Task: estimate the r2SCAN+rVV10 result for YZn (111) (Pm3̄m) on Sb₂Te₃ (0001) (R3̄m).
Answer: shortest distance across 2.61 Å and interface dipole -2.04 eV

Q: What does r2SCAN+rVV10 give for P-6m2 TaN(11-20) on Pnma SrCaSn(001)?
A: The shortest distance across is 2.51 Å and the interface dipole is 2.18 eV.

Task: estimate the r2SCAN+rVV10 result for B₁₃C₂ (0001) (R3̄m) on MgMoN₂ (0001) (P6₃/mmc).
Answer: shortest distance across 1.60 Å and interface dipole 2.66 eV

Task: estimate the r2SCAN+rVV10 result for VB (010) (Cmcm) on SrNiF₆ (112̄0) (R3̄m).
Answer: shortest distance across 1.83 Å and interface dipole -3.50 eV